DFT results

Formula, Space group, Theory, Lowest ω_opt(Γ) (< 0 if imaginary) [cm^-1]
Co2Si (dicobalt silicide), No. 225, PBEsol, 244.4